Formula  Space group  System  Theory  Remark  Result
Re adatom on free-standing graphene with a tetravacancy (one C and its three nearest neighbours removed)  -  -  RPBE on r2SCAN+rVV10 geometries  the same calculation in r2SCAN+rVV10 missed its lab check; a second code binds it more weakly  adsorption energy at the most stable site, relative to the isolated atom (positive = bound) 4.76 eV
β-Si₃N₄(0001) surface terminated with 6.0 NH₂ and 6.0 NH per nm²  -  band of the Si-N stretch of NH2 bonded to Si (mixed with the motion of the slab's own bonds; 3 modes per cell) at the reacting site after the step N-H* + MoF6 → N-MoF5* + HF, 1.5 nm² cell  r2SCAN+rVV10  the product may have lower forms  mean length of the bonds involved in the stretch 1.714 Å; Cartesian IFC between the bonded atoms in the bond direction 21.8 eV/Å²; contribution of the assigned motion to the band 63 %
Co at the (11-22)[1-100] symmetric tilt grain boundary in hcp Ru  -  substituting for Ru 2.3 Å from the boundary plane, one solute atom per 0.95 nm²  r²SCAN  this method missed its lab check  segregation energy relative to a substitutional site in bulk Ru (negative = favorable segregation) -0.04 eV
the reaction SiIN(C(CH3)(NCH(CH3)2))(CH(CH3)2)* → iPr-amd* + SiI* on Si-terminated CoSi2(111)  -  iPr-amd: N,N'-diisopropylacetamidinate  optB88-vdW//rev-vdW-DF2  not checked against measurements  reaction energy at infinite separation of the adsorbed species 0.27 eV
clean Mo(110)  -  reaction Hf(NMe2)4 → C8H23HfN4* + H* (by C-H scission; Hf(NMe2)4 = tetrakis(dimethylamido)hafnium) at a full inhibitor layer of 3-hexyne (bound by hexyne → C6H9* + ½ H2; 3.3 per nm²), 1.54 nm² cell, gas at 10 Pa  transition-state theory on optB88-vdW//r2SCAN+rVV10  not checked against measurements; a product has no bond to the surface, and might desorb; assumes that the H is carried off; with estimated vibrations  log10(r_net / s⁻¹) per site at 150 °C, competing reactions neglected -23.8; log10(r_net / s⁻¹) per site at 250 °C, competing reactions neglected -20.4; log10(r_net / s⁻¹) per site at 350 °C, competing reactions neglected -18.1
rutile TiO₂ supercell (16 formula units) containing 1 interstitial H plus 1 Sc substituting for Ti  -  lowest arrangement found, stress-free, space group P1, the ideal rutile cell's axes a ≤ b  GGA-PBEsol  the same calculation in PBEsol on the r2SCAN+rVV10 structure missed its lab check; the rutile cell can't hold a distortion that may lower it  ion-clamped dielectric constant in the a direction 6.85; relative permittivity at optical frequencies for E ∥ b 6.90; high-frequency dielectric constant along c 8.14
layered hexagonal (held flat) AlN with Sc on 33.3% of the cation sites, with the dopants confined to every second basal plane  -  stress-free, Al32Sc16N48 cell  HSE06 on r2SCAN+rVV10 geometries  not checked against measurements  relative energy (wurtzite phase = 0) 96.0 meV per formula unit
cubic gallium(III) arsenide (GaAs)  F-43m, #216  Si substituting for Ga at the (110) antiphase boundary, after sliding sideways from the ideal structure, charge +1  r2SCAN (VASP)  not checked against measurements; the reference site may not be converged  segregation energy at the site closest to the fault plane (negative = bound) -0.206 eV
gas-phase dissociative ionization e⁻ + PH2(OtBu) → PH(OtBu)⁺ + H + 2 e⁻  -  -  CCSD(T)//ωB97X-D3(BJ)  not checked against measurements  thermochemical threshold Eth(0 K) 10.60 eV
clean TiN(100)  -  reaction Hf(NEtMe)4 → Hf(NEtMe)3* + NEtMe* (Hf(NEtMe)4 = tetrakis(ethylmethylamido)hafnium), 1.16 nm² cell, gas at 10 Pa  transition-state theory on rev-vdW-DF2//r2SCAN+rVV10  this method missed its lab check on sticking probabilities; crowded by its periodic images; with estimated vibrations  log10 of the rate constant from the adsorbed state in s⁻¹ at 250 °C 0.7
gas-phase dissociative electron attachment e⁻ + ZnMe(SH) → ZnMe + SH⁻  -  -  B2GP-PLYP-D3(BJ)//ωB97X-D3(BJ)  not checked against measurements  thermochemical threshold Eth(0 K) 1.47 eV
OH-terminated amorphous SiO₂ (4.1 OH nm⁻²)  -  reaction [C2H3O2]* + HfCp2Cl2 → Cl* + [C2H3O2]Hf(C5H5)2Cl (HfCp2Cl2 = dichlorobis(cyclopentadienyl)hafnium) at a full inhibitor layer of acetic acid (bound by AcOH + OH* → C2H3O2* + H2O; 3.4 per nm²), 1.45 nm² cell  HSE06-D3(BJ)//r2SCAN+rVV10  not checked against measurements; one patch of a glass that a learned potential made; the slab has a lower form  energy of the separated products relative to the separated reactants 0.45 eV
hexagonal lanthana  P-3m1, #164  Pdᵢ  HSE  -  nearest-neighbor Pd-O distance (charge state +4) 2.06 Å; nearest-neighbor Pd-O distance (charge state +2) 2.04 Å; nearest-neighbor Pd-O distance (charge state +1) 2.29 Å; nearest-neighbor Pd-O distance (charge state 0) 2.09 Å
In-Ga-Zn oxide (amorphous, 1:3:2 metal atomic ratio)  -  Zn atom (neighbours O at 1.90, 1.94, 2.02, 2.30 and 2.39 Å; nearest metal In at 2.80 Å; 2.41 Å from the defect) at an O vacancy (charge +2; the missing O was bonded to 1 In, 1 Ga and 1 Zn; nearest metals In at 2.4 Å, Zn at 2.4 Å, Ga at 3.2 Å, Ga at 3.3 Å and In at 3.4 Å)  LAK on r2SCAN geometries  such values missed their lab check; a learned potential made the glass; includes a lasting rearrangement of the glass  ⁶⁷Zn quadrupolar coupling constant C_Q 43.9 MHz; quadrupolar asymmetry 0.65
gaseous Zr2(NMe2)8 in the saturated vapor over solid Zr2(NMe2)8  -  molecular crystal, space group C2/c, 2 formula units per primitive cell, hypothetical packing copied from the Hf analogue  r2SCAN+rVV10//rev-vdW-DF2  the same calculation in rev-vdW-DF2 missed its lab check on differences between like compounds; melting and decomposition are ignored; a very soft mode may overstate the entropy and pressure  molar fraction at a saturation vapour pressure of 1 Torr 7.4e-09
In-Ga-Zn oxide (amorphous, 4:2:3 metal atomic ratio)  -  Zn atom (bonded to 4 O at 1.97 to 2.07 Å), defect-free, quenched sample 5  r2SCAN with semicore states  such values missed their lab check; a learned potential made the glass  ⁶⁷Zn quadrupolar coupling constant C_Q -9.8 MHz
C₄H₈NO₄⁺ cation in water  -  singlet, protonated at amine N and carboxyl O ×2; ligand, in any protonation state: L-aspartate  B3LYP-D4/C-PCM with no outer waters  -  O–H distance for the bond involving the most positive hydrogen atom 0.977 Å; zero-point energy 359.2 kJ mol⁻¹
Ir(111), with a quarter layer of O in fcc hollows (2×2)  -  O atom (in OH; bonded to H, and to Ir of the surface; accepting an H bond from O) of reacted H2O2 (split into 2 × OH (on Ir)), coverage 0.98 per nm²  r2SCAN ΔSCF on r2SCAN+rVV10 geometries  other products may be lower  Fermi-referenced O 1s XPS binding energy calibrated to a single measured peak 530.12 eV
the reaction CH2C(OH)CHCO* → CH2C(O)CHCO* + H* on Ni(111)  -  -  RPBE//rev-vdW-DF2  -  forward activation barrier from the adsorbed reactant 0.78 eV; Ea,app (from the gas-phase reactant) 0.04 eV
amorphous In-Ga-Zn oxide (In:Ga:Zn = 5:1:6)  -  O atom (bonded to 3 In and 1 Zn at 1.99 to 2.26 Å), defect-free, quenched sample 2  r²SCAN  such values missed their lab check; a learned potential made the glass  ¹⁷O C_Q 3.26 MHz; quadrupolar asymmetry 0.85
cubic nickel monoaluminide (NiAl)  Pm-3m, #221  (3 2 -1) facet, unreconstructed, vicinal to (110)  r2SCAN+rVV10 on rescaled PBEsol geometries  not checked against measurements  specific surface energy 2.31 J/m2
[Ni(C₂H₈N₂)(OH)(H₂O)₃]⁺ in aqueous solution  -  octahedral, triplet, ligand bound by 2 amine N; ligand, in any protonation state: ethylenediamine  ωB97M-V/SMD//B3LYP-D4 with no outer waters  -  WBI(Ni–N_amine) 0.23; Wiberg bond order of the Ni–hydroxide bond 0.25; minimum Ni–water Wiberg bond order 0.12; max. WBI(Ni–OH2) 0.14
aluminum nitride (AlN)  -  Au_Al, in its lowest form at each charge  DD-r2SCAN  not checked against measurements  (−2/−1) defect level above the top of the valence band 3.28 eV; rate of change with pressure of ET − EV for the (-1/-2) level 9 meV/GPa; pressure coefficient of EC − ε(-1/-2) 35 meV/GPa
the third intermediate in the aqueous cleavage of the Si-Si bond of SiH2(OH)-SiF3 (a cluster model of silicon) by water  -  3 further explicit waters, in pure water, associative path; at this point: with the bond broken and a new group on the center  ωB97M-V/SMD//B3LYP-D4  -  IAO charge on the central Si atom 1.38 e; leaving-silicon IAO charge 0.98 e